gaseous BHBr, name: bromohydridoboron by PBE0-D3(BJ)//ωB97X-D3(BJ) (remark: not checked against measurements) => vertical ionisation energy (VIE) 8.68 eV, vertical electron affinity 0.35 eV, adiabatic electron affinity (AEA) 0.73 eV, anion vertical detachment energy 1.41 eV
CNH2* → CNH* + H* on Ru(0001) by harmonic transition-state theory on optB88-vdW//rev-vdW-DF2 (remark: the same calculation in rev-vdW-DF2 missed its lab check on barriers) => lg(k_fwd/s⁻¹) at 200 °C 2.4, lg(k_fwd/s⁻¹) at 300 °C 4.3, lg(k_fwd/s⁻¹) at 400 °C 5.7, log10 of the site-normalized backward rate constant in s⁻¹ at unit coverages, 300 °C 4.2
an O vacancy with added N near the interface of amorphous Al2O3 on amorphous InGaZnO4, 2.0 Å into the amorphous Al2O3 from interface 1 by HISS (remark: one site in one model; a metastable level in HSE06; includes a wider rearrangement of the stack; the same calculation in HSE06 missed its lab check) => Fermi level above the amorphous InGaZnO4 VBM at which charge states +1 and 0 have equal formation energy 2.39 eV, Fermi level above the amorphous InGaZnO4 VBM at which charge states 0 and -1 have equal formation energy 1.89 eV
V_O in a-In-Ga-Zn-O (In:Ga:Zn = 5:1:6) by r2SCAN meta-GGA (remark: a learned potential made the glass; not checked against measurements) => site-to-site spread (SD) of the lowest single-jump vacancy barrier, q = +2 0.22 eV
Au3Cd [Pm-3m], after r2SCAN structural relaxation by LAK + Boltzmann transport with a constant relaxation time (remark: the same calculation in r2SCAN missed its lab check on Hall coefficients for a constant mean free path) => initial slope dρ_H/dB of the ordinary Hall resistivity at 295 K (negative if electron-like) -0.377 ×10⁻¹⁰ m³/C
amorphous InGaZnO4 with a surface OH density of 6.9 nm⁻², O atom (bonded to C, and to Ga of the surface; accepting an H bond from O) of intact adsorbed hexafluoroacetylacetone (enol), at a coverage of 0.86/nm² by r2SCAN ΔSCF on r2SCAN+rVV10 geometries (remark: not checked against measurements; one small patch, and a learned potential made the glass; the surface is metastable, as it has a lower form; at best metastable, as a reacted form is lower; a bond of the surface opens) => core-level O 1s binding-energy shift (relative to O bonded to C in gaseous Hhfac) -2.01 eV, initial-state part of the O 1s shift (relative to O bonded to C in gaseous Hhfac) -1.04 eV, final-state (screening) part of the O 1s shift (relative to O bonded to C in gaseous Hhfac) -0.97 eV
low-cristobalite SiO2(101) (single-silanol coverage: 4.9 nm⁻²), gain peak (mostly the symmetric C-H stretch of CH3 bonded to Ga) in the infrared difference spectrum (after less before, reacting groups only, field normal to the surface, 20 cm-1 line width) of the step O-H* + GaMe3 → O-GaMe2* + CH4, 1.6 nm² surface cell by r2SCAN+rVV10 (remark: not checked against measurements; the product may have lower forms) => IR intensity gained per cell (single-line equivalent at equal height) 3.2 km/mol
alpha-alumina, Hf replacing Al (Hf_{Al}), total magnetic moment 1 μB for q = 0 and 0 μB for q = -1 by HISS (remark: a lower electronic state was found; one vibration describes it poorly; such values missed their lab check) => Huang–Rhys factor S for relaxation in charge state 0 from the geometry of charge state -1 53, effective harmonic phonon energy of the q = 0 potential energy curve in the 0/-1 configuration coordinate diagram 45 meV, Huang–Rhys factor S for relaxation in charge state -1 from the geometry of charge state 0 39, effective harmonic phonon energy of the q = -1 potential energy curve in the 0/-1 configuration coordinate diagram 49 meV, full width at half maximum of the emission band at 0 K for hole capture at charge -1 0.66 eV
amorphous indium gallium zinc oxide with an atomic ratio of In:Ga:Zn = 4:2:3, O atom (bonded to 1 In, 2 Ga and 1 Zn; to 2 In and 2 Ga without the defect; 3.77 Å from the defect) at interstitial H (charge -1; as a hydroxyl; nearest metals Ga at 2.4 Å, Zn at 2.6 Å, Zn at 2.8 Å, In at 2.9 Å and Ga at 3.0 Å) by r2SCAN meta-GGA (remark: not checked against measurements; a learned potential made the glass; metals trap two of the electrons, and in HSE06 such forms are almost never as stable as charge +1; without the cell's charged background, about 0.2 eV higher per unit of positive charge; with the core hole its sign may differ) => initial-state O 1s core-level binding energy shift relative to the O average in the defect-free film -0.05 eV, ΔEB(O 1s, initial state) with respect to the same site in the defect-free cell -0.42 eV
rutile TiO2 with 2 O replaced by N, plus 1 O vacancy, per 16 formula units, lowest-energy configuration found, relaxed to zero stress, space group Cm, parent rutile axes with a ≤ b by DFT (PBEsol) (remark: not checked against measurements; the cell is polar, so this may be a frozen ferroelectric's response; undoped rutile TiO2 comes out much too soft; includes local shifts around the defects) => ionic polarization P_ion (nominal charges) 12.8 μC cm⁻²
gas-phase dissociative ionization e⁻ + Ta(NtBu)H2 → Ta(NtBu)H + H⁺ + 2 e⁻ by PBE0-D3(BJ)//ωB97X-D3(BJ) (remark: not checked against measurements; a ground state's spin is unsure; lacks the spin-orbit correction) => thermochemical threshold at 0 K 16.91 eV
a free-standing (011) film of 8 cation layers cut from polar orthorhombic (Pca21) HfO2, polar axis c, at +3% biaxial strain, bare, faces named by its polarization as cut by r2SCAN+rVV10 (remark: not checked against measurements; the film left that phase as it relaxed, and what it became depends on the search) => layer-averaged bond length for cation layer 1 (layer 1 at the positive polar face) 2.113 Å, layer-averaged bond length for cation layer 2 (layer 1 at the positive polar face) 2.129 Å, layer-averaged bond length for cation layer 3 (layer 1 at the positive polar face) 2.104 Å, layer-averaged bond length for cation layer 4 (layer 1 at the positive polar face) 2.112 Å, layer-averaged bond length for cation layer 5 (layer 1 at the positive polar face) 2.112 Å, layer-averaged bond length for cation layer 6 (layer 1 at the positive polar face) 2.104 Å
wurtzite AlN with La on 8.33% of the cation sites, with the dopants filling whole columns along c, stress-free, Al44La4N48 cell by HSE06 hybrid DFT => ε⊥^S (static, E ⊥ c) 9.42, εzz (static, z ∥ c) at constant strain 10.17
HMe-amd adsorbed on Co(0001), HMe-amd: N,N'-dimethylacetamidine by r2SCAN+rVV10//rev-vdW-DF2 (remark: the same calculation in rev-vdW-DF2 missed its lab check) => binding energy to the surface (negative if bound) -1.77 eV, ΔE_form with CH4, NH3 and H2 gases as the energy reference 3.37 eV
wurtzite AlN alloyed with Zn and Ge at 16.7% and 16.7% of the cation sites, respectively, fully relaxed Al32Zn8Ge8N48 supercell, one special quasi-random structure by DFT-LDA (remark: not checked against measurements) => a 3.109 Å, lattice constant c 5.027 Å
single hydrogen atom at an oxygen vacancy site in amorphous In-Ga-Zn oxide, cation ratio In:Ga:Zn = 1:1:4 by HSE06 (relaxed in HSE06) (remark: a learned potential made the glass; not checked against measurements; leaves out levels buried in the valence band; some of its traps are shallow in r2SCAN, and may ionise in a larger cell) => standard deviation over sites of the occupied Kohn-Sham defect level, charge -1 0.33 eV
amorphous indium zinc oxide with an atomic In:Zn ratio of 1:2, O atom (bonded to 1 In and 3 Zn; 3.95 Å from the defect) at an O vacancy (charge 0; the missing O was bonded to 2 In and 2 Zn; nearest metals In at 2.0 Å, Zn at 2.0 Å, Zn at 2.1 Å, In at 2.4 Å and Zn at 3.4 Å) by r2SCAN meta-GGA (remark: such values missed their lab check; a learned potential made the glass; it may ionize in a larger cell) => nuclear quadrupole coupling constant C_Q of ¹⁷O 1.26 MHz, η (EFG) 0.70
beta-gallium oxide, Hg replacing Ga (Hg_{Ga}), ground-state configuration in each charge state by HSE06 hybrid DFT (remark: the supercell may bias an open shell's anisotropy; not checked against measurements) => lowest principal value of the elastic dipole tensor for q = +1, EF = E_VBM (positive = expansive) 8.4 eV, middle eigenvalue of the elastic dipole tensor, charge state +1, EF at the valence band maximum (positive for lattice expansion) 11.6 eV, maximum principal elastic dipole, charge +1, EF − E_VBM = 0 (positive for expansion) 13.0 eV
clean W(110) surface, one impact of a neutral 25 eV F atom, impact along the surface normal, target point offset 0.1 Å from the highest W, initial lateral distances 0.10 Å to top W and 1.48 Å to subsurface W (2.1 Å deep), substrate temperature 0 K, depths referenced to the highest host atom, positive inward by r2SCAN molecular dynamics (remark: the pseudopotentials make the closest collision's repulsion too high; one trajectory, not a mean) => instantaneous slab kinetic energy (t = 23.2 fs) 7.22 eV, instantaneous slab kinetic energy (t = 63.8 fs) 3.27 eV, instantaneous slab kinetic energy (t = 147.8 fs) 3.28 eV
gaseous Hf(OtBu)3⁺, singlet, cation of: tris(tert-butoxo)hafnium by ωB97X-D3(BJ) => vibrational zero-point energy 10.328 eV
AlN(10-10), with one NH2 on each top Al and one H on each top N, band of the antisymmetric N-H stretch of NH2 bonded to Al (one mode per cell) at the reacting site after the step N-H* + Hf(NEtMe)4 → N-Hf(NEtMe)3* + HNEtMe, 0.9 nm² cell by DFT (PBEsol) (remark: the product may have lower forms) => mean internuclear distance r of the bonds taking part in the stretch 1.024 Å
C/C54-TiSi2(111) adlayer system with atomic C on the Si termination, supercell area of 1.36 nm² by RPBE//rev-vdW-DF2 (remark: not checked against measurements; the surface itself rearranges) => average formation energy per adsorbate at a coverage of 5.1 nm⁻², relative to gas-phase CH4 and H2 2.04 eV, average formation energy per adsorbate at a coverage of 6.6 nm⁻², relative to gas-phase CH4 and H2 2.16 eV, average formation energy per adsorbate at a coverage of 10.3 nm⁻², relative to gas-phase CH4 and H2 2.36 eV, average formation energy per adsorbate at a coverage of 11.7 nm⁻², relative to gas-phase CH4 and H2 2.48 eV
aqueous conversion of [Fe(C6H5O3)(H2O)4]²⁺ (octahedral, sextet, ligand bound by 1 carbonyl O and 1 phenolic O) to [Fe(C6H6O3)(OH)(H2O)4]²⁺ (octahedral, sextet, ligand bound by 1 phenolic O, protonated at carbonyl O), balanced by liquid water; ligand, in any protonation state: maltolate by PBE0-D3(BJ)/SMD//B3LYP-D4 with no outer waters (remark: not checked against measurements) => ΔG° at 25 °C 27.2 kJ mol⁻¹
monoclinic (P21/c) Hf0.5Zr0.5O2 with Er on 12.5% of the cation sites and compensating vacancies on 3.12% of the O sites, stress-free, one quasi-random Hf14Zr14Er4O62 cell by r2SCAN meta-GGA (remark: not checked against measurements) => energy difference from the polar Pca2_1 phase, E − E(Pca2_1) -30.3 meV per formula unit